Simulation summary

| formula | symmetry | functional | relative total energy (I-4m2 phase taken as zero) [meV/atom] |
|---|---|---|---|
| zinc-blende SiGe | #216 | r²SCAN | -432.2 |